Calculated properties

BeAl2Te3Se in P1, no. 1 by WC (remark: doubtful: it includes the strain energy of another functional's geometry) => E_mix (ref. BeAl2Te4 and BeAl2Se4, both I-4) 13.09 meV/atom
BeAl2Te2Se2 in P1, no. 1 by DFT-HSE06 (remark: doubtful: it includes the strain energy of another functional's geometry) => E_mix (ref. BeAl2Te4 and BeAl2Se4, both I-4) 17.57 meV/atom